Relaxed structures from a DFT study of Ti(NMe2)4 adsorbed on bare Cu(100)

They can include metastable forms and reference structures, such as a clean host or a free molecule. Learned potentials proposed many of the starting structures, and made any amorphous part.

A slab (C8Cu64H24N4Ti), relaxed in r2SCAN+rVV10 with the first 32 atoms held:
101
Lattice="10.07 0 0 0 10.07 0 0 0 29" pbc="T T F"
Cu 1.259 1.259 5
Cu 3.776 1.259 5
Cu 6.294 1.259 5
Cu 8.811 1.259 5
Cu 1.259 3.776 5
Cu 3.776 3.776 5
Cu 6.294 3.776 5
Cu 8.811 3.776 5
Cu 1.259 6.294 5
Cu 3.776 6.294 5
Cu 6.294 6.294 5
Cu 8.811 6.294 5
Cu 1.259 8.811 5
Cu 3.776 8.811 5
Cu 6.294 8.811 5
Cu 8.811 8.811 5
Cu 0 0 6.78
Cu 2.518 0 6.78
Cu 5.035 0 6.78
Cu 7.553 0 6.78
Cu 0 2.518 6.78
Cu 2.518 2.518 6.78
Cu 5.035 2.518 6.78
Cu 7.553 2.518 6.78
Cu 0 5.035 6.78
Cu 2.518 5.035 6.78
Cu 5.035 5.035 6.78
Cu 7.553 5.035 6.78
Cu 0 7.553 6.78
Cu 2.518 7.553 6.78
Cu 5.035 7.553 6.78
Cu 7.553 7.553 6.78
Cu 1.243 1.243 8.546
Cu 8.808 3.768 8.537
Cu 8.832 6.309 8.54
Cu 3.768 8.807 8.537
Cu 6.309 8.827 8.542
Cu 8.791 1.245 8.551
Cu 3.786 1.288 8.575
Cu 6.263 1.298 8.594
Cu 1.288 3.792 8.575
Cu 6.238 3.78 8.64
Cu 3.784 6.237 8.64
Cu 1.302 6.269 8.594
Cu 6.286 6.284 8.577
Cu 1.245 8.794 8.554
Cu 8.82 8.82 8.556
Cu 3.799 3.799 8.685
Cu 7.635 5.041 10.242
Cu 5.033 7.623 10.243
Cu 7.552 0 10.292
Cu 2.443 2.463 10.257
Cu 7.548 2.518 10.279
Cu 10.03 2.503 10.252
Cu 0.01 5.041 10.253
Cu 0 7.552 10.295
Cu 2.52 7.555 10.286
Cu 7.566 7.564 10.259
Cu 2.51 10.034 10.255
Cu 5.037 10.069 10.255
Cu 10.068 10.067 10.302
Cu 5.144 5.125 10.535
Cu 4.94 2.532 10.565
Cu 2.562 4.967 10.571
H 3.729 0.336 12.488
H 0.144 4.492 12.525
H 7.652 5.621 12.462
H 4.596 7.361 12.496
N 4.699 2.216 12.625
H 1.096 3.014 12.582
N 2.23 4.812 12.645
H 2.635 1.691 12.685
H 7.057 3.983 12.741
N 5.557 5.477 12.668
H 6.348 7.429 12.662
H 6.814 2.16 12.836
Ti 4.123 4.139 12.888
H 1.142 6.607 12.883
H 6.012 0.621 13.037
C 3.612 1.307 12.998
C 1.04 4.031 12.977
C 6.904 5.024 13.015
H 2.88 6.798 13.027
C 5.449 6.896 13.001
C 5.919 1.694 13.249
C 2.055 6.131 13.267
H 3.603 1.124 14.08
H 0.876 3.999 14.063
H 7.118 5.147 14.085
H 5.343 7.058 14.082
H 5.896 1.843 14.339
H 1.979 6.038 14.359
N 4.134 4.178 14.834
H 2.493 2.84 14.857
H 5.688 5.509 15.333
C 3.135 3.396 15.539
C 4.931 4.89 15.803
H 3.604 2.668 16.218
H 2.487 4.039 16.155
H 4.304 5.546 16.429
H 5.443 4.196 16.488

A slab (C8Cu64H24N4Ti), relaxed in r2SCAN+rVV10 with the first 32 atoms held:
101
Lattice="10.07 0 0 0 10.07 0 0 0 29" pbc="T T F"
Cu 1.259 1.259 5
Cu 3.776 1.259 5
Cu 6.294 1.259 5
Cu 8.811 1.259 5
Cu 1.259 3.776 5
Cu 3.776 3.776 5
Cu 6.294 3.776 5
Cu 8.811 3.776 5
Cu 1.259 6.294 5
Cu 3.776 6.294 5
Cu 6.294 6.294 5
Cu 8.811 6.294 5
Cu 1.259 8.811 5
Cu 3.776 8.811 5
Cu 6.294 8.811 5
Cu 8.811 8.811 5
Cu 0 0 6.78
Cu 2.518 0 6.78
Cu 5.035 0 6.78
Cu 7.553 0 6.78
Cu 0 2.518 6.78
Cu 2.518 2.518 6.78
Cu 5.035 2.518 6.78
Cu 7.553 2.518 6.78
Cu 0 5.035 6.78
Cu 2.518 5.035 6.78
Cu 5.035 5.035 6.78
Cu 7.553 5.035 6.78
Cu 0 7.553 6.78
Cu 2.518 7.553 6.78
Cu 5.035 7.553 6.78
Cu 7.553 7.553 6.78
Cu 8.814 3.764 8.545
Cu 8.804 6.308 8.543
Cu 3.775 8.805 8.546
Cu 8.818 1.248 8.557
Cu 1.268 1.27 8.571
Cu 3.773 1.271 8.557
Cu 6.299 1.255 8.558
Cu 1.293 3.791 8.604
Cu 6.268 3.792 8.585
Cu 1.285 6.278 8.594
Cu 6.257 6.273 8.595
Cu 1.247 8.816 8.554
Cu 6.304 8.806 8.558
Cu 8.811 8.825 8.558
Cu 3.772 3.821 8.653
Cu 3.772 6.24 8.652
Cu 10.013 5.046 10.25
Cu 0.002 0.001 10.311
Cu 2.515 0.001 10.282
Cu 0.006 2.507 10.278
Cu 2.549 2.502 10.347
Cu 5.047 2.488 10.278
Cu 7.568 2.509 10.269
Cu 7.574 5.04 10.258
Cu 2.521 7.601 10.272
Cu 5.028 7.582 10.279
Cu 7.561 7.556 10.282
Cu 10.057 7.563 10.274
Cu 5.029 10.055 10.27
Cu 7.553 10.068 10.304
Cu 2.459 5.029 10.566
Cu 5.054 4.986 10.569
H 1.12 7.094 12.457
H 4.16 0.372 12.622
H 0.685 3.536 12.624
N 5.412 5.068 12.615
H 9.972 5.118 12.557
N 2.013 5.19 12.638
H 6.574 6.829 12.617
H 5.433 1.582 12.682
H 7.482 4.644 12.718
H 6.455 3.224 12.763
H 2.84 7.139 12.84
H 4.842 7.109 12.76
C 0.745 4.558 13.002
C 1.914 6.595 13.037
H 1.763 1.106 13.079
Ti 3.676 4.165 13.121
C 6.528 4.256 13.11
C 5.649 6.439 13.07
C 4.533 1.24 13.195
N 3.521 2.267 13.274
C 2.296 1.709 13.829
H 0.603 4.562 14.094
H 1.655 6.686 14.1
H 4.813 0.88 14.198
H 1.627 2.489 14.188
H 6.569 4.277 14.209
H 5.761 6.479 14.161
H 2.529 1.059 14.684
N 3.759 4.5 15.035
H 3.632 6.612 14.955
H 4.067 2.503 15.631
C 3.687 5.8 15.676
C 3.942 3.492 16.061
H 2.808 5.871 16.334
H 4.571 5.976 16.307
H 4.832 3.714 16.67
H 3.087 3.465 16.754

A slab (C8Cu64H24N4Ti), relaxed in r2SCAN+rVV10 with the first 32 atoms held:
101
Lattice="10.07 0 0 0 10.07 0 0 0 29" pbc="T T F"
Cu 1.259 1.259 5
Cu 3.776 1.259 5
Cu 6.294 1.259 5
Cu 8.811 1.259 5
Cu 1.259 3.776 5
Cu 3.776 3.776 5
Cu 6.294 3.776 5
Cu 8.811 3.776 5
Cu 1.259 6.294 5
Cu 3.776 6.294 5
Cu 6.294 6.294 5
Cu 8.811 6.294 5
Cu 1.259 8.811 5
Cu 3.776 8.811 5
Cu 6.294 8.811 5
Cu 8.811 8.811 5
Cu 0 0 6.78
Cu 2.518 0 6.78
Cu 5.035 0 6.78
Cu 7.553 0 6.78
Cu 0 2.518 6.78
Cu 2.518 2.518 6.78
Cu 5.035 2.518 6.78
Cu 7.553 2.518 6.78
Cu 0 5.035 6.78
Cu 2.518 5.035 6.78
Cu 5.035 5.035 6.78
Cu 7.553 5.035 6.78
Cu 0 7.553 6.78
Cu 2.518 7.553 6.78
Cu 5.035 7.553 6.78
Cu 7.553 7.553 6.78
Cu 3.773 1.268 8.537
Cu 6.278 3.792 8.546
Cu 1.274 6.273 8.54
Cu 8.803 6.298 8.537
Cu 3.792 8.796 8.542
Cu 1.202 1.252 8.639
Cu 6.323 1.25 8.574
Cu 1.235 3.733 8.595
Cu 8.828 3.748 8.575
Cu 3.759 3.79 8.554
Cu 3.785 6.285 8.556
Cu 6.28 6.314 8.551
Cu 1.249 8.819 8.578
Cu 6.333 8.844 8.594
Cu 8.814 8.867 8.64
Cu 8.834 1.237 8.683
Cu 2.586 0.004 10.243
Cu 0.006 7.47 10.242
Cu 5.033 -0.001 10.256
Cu 2.521 2.515 10.286
Cu 5 2.525 10.255
Cu 7.5 2.595 10.257
Cu 0.006 5.025 10.253
Cu 2.517 5.035 10.295
Cu 5.032 5.037 10.302
Cu 7.538 5.077 10.252
Cu 2.527 7.539 10.26
Cu 5.034 7.553 10.291
Cu 7.552 7.559 10.279
Cu 0.087 9.96 10.534
Cu 7.566 0.099 10.564
Cu 10.005 2.47 10.571
H 0.497 7.442 12.44
H 2.339 0.382 12.497
H 5.408 1.391 12.476
H 9.604 4.896 12.528
N 7.251 0.352 12.622
N 9.861 2.802 12.646
H 8.097 3.987 12.573
H 6.8 2.432 12.698
H 2.362 8.697 12.655
N 0.431 9.539 12.674
H 8.961 8.088 12.785
H 7.126 8.309 12.824
Ti 9.177 0.914 12.891
H 1.626 3.825 12.863
C 6.377 1.466 12.998
C 9.112 4.013 12.975
C 10.016 8.204 13.022
H 5.617 9.162 13.045
C 1.854 9.609 13.001
H 1.748 2.085 13.05
C 6.695 9.217 13.247
C 1.114 2.941 13.267
H 6.186 1.472 14.078
H 9.077 4.177 14.061
H 0.101 7.974 14.084
H 2.021 9.706 14.082
H 6.855 9.23 14.335
H 1.022 3.047 14.357
N 9.211 0.91 14.838
H 7.905 2.576 14.868
H 0.45 9.406 15.331
C 8.452 1.924 15.546
C 9.918 0.105 15.804
H 7.719 1.469 16.23
H 9.111 2.559 16.159
H 0.519 0.724 16.422
H 9.221 9.677 16.497

A slab (C8Cu64H24N4Ti), relaxed in r2SCAN+rVV10 with the first 32 atoms held:
101
Lattice="10.07 0 0 0 10.07 0 0 0 29" pbc="T T F"
Cu 1.259 1.259 5
Cu 3.776 1.259 5
Cu 6.294 1.259 5
Cu 8.811 1.259 5
Cu 1.259 3.776 5
Cu 3.776 3.776 5
Cu 6.294 3.776 5
Cu 8.811 3.776 5
Cu 1.259 6.294 5
Cu 3.776 6.294 5
Cu 6.294 6.294 5
Cu 8.811 6.294 5
Cu 1.259 8.811 5
Cu 3.776 8.811 5
Cu 6.294 8.811 5
Cu 8.811 8.811 5
Cu 0 0 6.78
Cu 2.518 0 6.78
Cu 5.035 0 6.78
Cu 7.553 0 6.78
Cu 0 2.518 6.78
Cu 2.518 2.518 6.78
Cu 5.035 2.518 6.78
Cu 7.553 2.518 6.78
Cu 0 5.035 6.78
Cu 2.518 5.035 6.78
Cu 5.035 5.035 6.78
Cu 7.553 5.035 6.78
Cu 0 7.553 6.78
Cu 2.518 7.553 6.78
Cu 5.035 7.553 6.78
Cu 7.553 7.553 6.78
Cu 6.311 1.244 8.545
Cu 8.815 3.767 8.537
Cu 8.795 6.309 8.541
Cu 1.244 8.831 8.54
Cu 3.785 8.808 8.537
Cu 8.83 1.245 8.553
Cu 1.285 1.302 8.595
Cu 3.762 1.288 8.575
Cu 1.316 3.783 8.64
Cu 6.265 3.787 8.574
Cu 3.772 6.238 8.64
Cu 1.268 6.286 8.577
Cu 6.254 6.264 8.593
Cu 6.308 8.792 8.551
Cu 8.803 8.821 8.556
Cu 3.754 3.798 8.684
Cu 9.998 5.033 10.241
Cu 2.513 7.633 10.245
Cu 0.002 0 10.296
Cu 2.513 0.008 10.253
Cu 5.094 2.446 10.258
Cu 0 2.519 10.285
Cu 7.59 2.509 10.255
Cu 7.551 5.037 10.254
Cu 5.034 7.55 10.279
Cu 7.554 7.552 10.291
Cu 10.059 7.566 10.259
Cu 5.05 10.031 10.251
Cu 7.556 10.068 10.302
Cu 2.425 5.142 10.534
Cu 2.59 2.558 10.572
Cu 5.015 4.944 10.563
H 3.133 0.147 12.53
H 7.233 3.8 12.488
H 0.191 4.537 12.48
H 1.884 7.631 12.456
H 4.59 1.131 12.567
N 2.768 2.226 12.645
N 5.331 4.727 12.624
H 0.084 6.288 12.65
H 5.905 2.678 12.704
N 2.052 5.538 12.67
H 5.349 6.846 12.8
H 3.52 7.06 12.79
H 0.997 1.103 12.893
Ti 3.414 4.128 12.889
C 3.578 1.055 12.975
H 0.774 2.836 13.049
C 6.267 3.666 13.005
C 0.633 5.399 12.991
H 6.899 6.075 13.031
C 2.473 6.892 13.029
C 5.826 5.966 13.234
C 1.459 2.023 13.278
H 3.627 0.897 14.06
H 6.455 3.674 14.085
H 0.464 5.287 14.071
H 2.312 7.104 14.094
H 5.665 5.96 14.322
H 1.563 1.943 14.369
N 3.377 4.139 14.835
H 4.761 2.537 14.858
H 1.994 5.647 15.333
C 4.189 3.165 15.54
C 2.637 4.91 15.804
H 3.566 2.5 16.158
H 4.905 3.655 16.217
H 2.002 4.261 16.427
H 3.312 5.445 16.491

A slab (C8Cu64H24N4Ti), relaxed in rev-vdW-DF2 with the first 32 atoms held:
101
Lattice="10.204 0 0 0 10.204 0 0 0 29.3857" pbc="T T F"
Cu 1.276 1.276 5.067
Cu 3.826 1.276 5.067
Cu 6.378 1.276 5.067
Cu 8.928 1.276 5.067
Cu 1.276 3.826 5.067
Cu 3.826 3.826 5.067
Cu 6.378 3.826 5.067
Cu 8.928 3.826 5.067
Cu 1.276 6.378 5.067
Cu 3.826 6.378 5.067
Cu 6.378 6.378 5.067
Cu 8.928 6.378 5.067
Cu 1.276 8.928 5.067
Cu 3.826 8.928 5.067
Cu 6.378 8.928 5.067
Cu 8.928 8.928 5.067
Cu 0 0 6.87
Cu 2.551 0 6.87
Cu 5.102 0 6.87
Cu 7.653 0 6.87
Cu 0 2.551 6.87
Cu 2.551 2.551 6.87
Cu 5.102 2.551 6.87
Cu 7.653 2.551 6.87
Cu 0 5.102 6.87
Cu 2.551 5.102 6.87
Cu 5.102 5.102 6.87
Cu 7.653 5.102 6.87
Cu 0 7.653 6.87
Cu 2.551 7.653 6.87
Cu 5.102 7.653 6.87
Cu 7.653 7.653 6.87
Cu 8.927 3.818 8.65
Cu 1.305 1.309 8.715
Cu 3.805 1.306 8.699
Cu 6.392 1.261 8.654
Cu 8.947 1.261 8.666
Cu 1.32 3.813 8.721
Cu 6.346 3.846 8.696
Cu 3.836 6.34 8.72
Cu 6.34 6.35 8.714
Cu 1.276 6.383 8.667
Cu 8.912 6.391 8.657
Cu 1.264 8.945 8.661
Cu 3.829 8.929 8.653
Cu 6.391 8.911 8.665
Cu 8.925 8.934 8.672
Cu 3.818 3.835 8.763
Cu 5.169 2.489 10.394
Cu 7.683 2.538 10.398
Cu 10.196 2.555 10.416
Cu 7.657 5.101 10.395
Cu 10.163 5.098 10.37
Cu 2.549 7.697 10.401
Cu 5.091 7.666 10.411
Cu 7.656 7.652 10.43
Cu 10.202 7.658 10.414
Cu 0.002 10.202 10.438
Cu 2.551 10.2 10.407
Cu 5.114 10.175 10.394
Cu 7.655 10.201 10.438
Cu 2.485 5.176 10.505
Cu 2.619 2.631 10.725
Cu 5.02 5.025 10.713
H 3.463 0.399 12.727
H 7.283 4.4 12.682
H 4.744 1.609 12.845
N 2.761 2.404 12.812
N 5.243 4.983 12.815
H 0.006 6.207 12.752
H 4.912 7.089 12.841
H 0.258 4.457 12.886
H 1.963 7.721 12.866
H 0.65 2.646 13.034
H 6.166 3.058 12.954
H 6.603 6.601 13.008
H 1.221 0.98 13.128
C 3.729 1.368 13.198
C 6.354 4.11 13.219
Ti 3.343 4.323 13.225
C 0.529 5.42 13.336
N 1.963 5.65 13.316
C 5.57 6.334 13.3
C 1.47 2.02 13.409
C 2.238 7.029 13.693
H 3.294 7.187 13.938
H 3.74 1.221 14.294
H 6.554 4.193 14.303
H 0.131 5.456 14.372
H 5.492 6.391 14.405
H 1.51 2.091 14.515
H 1.638 7.314 14.579
H 5.134 2.764 15.115
N 3.502 4.132 15.164
H 1.875 5.36 15.737
C 4.491 3.294 15.827
C 2.662 4.743 16.179
H 4.001 2.532 16.467
H 5.144 3.896 16.491
H 2.178 3.97 16.812
H 3.26 5.38 16.864

A slab (C8Cu64H24N4Ti), relaxed in vdW-DF2 with the first 32 atoms held:
101
Lattice="10.6168 0 0 0 10.6168 0 0 0 30.5747" pbc="T T F"
Cu 1.327 1.327 5.272
Cu 3.981 1.327 5.272
Cu 6.636 1.327 5.272
Cu 9.289 1.327 5.272
Cu 1.327 3.981 5.272
Cu 3.981 3.981 5.272
Cu 6.636 3.981 5.272
Cu 9.289 3.981 5.272
Cu 1.327 6.636 5.272
Cu 3.981 6.636 5.272
Cu 6.636 6.636 5.272
Cu 9.289 6.636 5.272
Cu 1.327 9.289 5.272
Cu 3.981 9.289 5.272
Cu 6.636 9.289 5.272
Cu 9.289 9.289 5.272
Cu 0 0 7.148
Cu 2.655 0 7.148
Cu 5.308 0 7.148
Cu 7.963 0 7.148
Cu 0 2.655 7.148
Cu 2.655 2.655 7.148
Cu 5.308 2.655 7.148
Cu 7.963 2.655 7.148
Cu 0 5.308 7.148
Cu 2.655 5.308 7.148
Cu 5.308 5.308 7.148
Cu 7.963 5.308 7.148
Cu 0 7.963 7.148
Cu 2.655 7.963 7.148
Cu 5.308 7.963 7.148
Cu 7.963 7.963 7.148
Cu 6.634 1.323 9.018
Cu 9.292 1.318 9.018
Cu 6.631 3.985 9.016
Cu 9.291 3.981 9.007
Cu 1.329 6.631 9.022
Cu 3.984 6.635 9.017
Cu 6.637 6.64 9.027
Cu 9.287 6.645 9.02
Cu 1.319 9.293 9.012
Cu 3.99 9.297 9.012
Cu 6.644 9.285 9.024
Cu 9.283 9.29 9.024
Cu 1.356 1.361 9.077
Cu 3.949 1.358 9.078
Cu 3.946 3.949 9.076
Cu 1.368 3.953 9.084
Cu 5.342 2.652 10.826
Cu 7.963 2.656 10.84
Cu 10.575 2.657 10.819
Cu 5.302 5.305 10.818
Cu 7.969 5.307 10.832
Cu 10.605 5.301 10.806
Cu 0.002 7.968 10.838
Cu 2.659 7.973 10.835
Cu 5.305 7.966 10.845
Cu 2.644 10.577 10.809
Cu 5.322 10.61 10.826
Cu 10.611 10.611 10.838
Cu 7.964 0.003 10.855
Cu 2.67 5.356 10.857
Cu 7.965 7.965 10.857
Cu 2.674 2.741 11.255
H 2.819 0.322 13.351
H 4.345 1.197 13.444
H 0.707 1.475 13.406
H 0.638 5.21 13.428
N 2.613 2.447 13.523
H 6.969 3.079 13.55
H 6.894 5.502 13.453
H 0.943 6.943 13.498
C 3.326 1.173 13.828
H 0.621 3.188 13.809
H 5.442 6.376 13.928
C 1.196 2.276 13.973
C 1.04 6.003 14.06
C 6.099 5.554 14.209
N 5.365 4.276 14.271
C 6.312 3.159 14.428
N 2.442 5.749 14.41
H 5.795 2.206 14.54
Ti 3.441 4.088 14.503
H 3.141 7.763 14.487
H 3.346 0.98 14.912
H 1.153 2.016 15.04
H 0.41 6.088 14.961
H 6.574 5.787 15.175
C 3.007 6.896 15.151
H 6.95 3.307 15.313
H 3.976 6.647 15.587
H 2.339 7.193 15.971
N 3.177 3.575 16.381
H 1.259 4.474 16.539
H 5.009 2.54 16.66
C 4.142 2.866 17.231
C 2.001 3.981 17.167
H 1.521 3.109 17.637
H 3.686 1.977 17.691
H 2.28 4.674 17.976
H 4.499 3.509 18.051
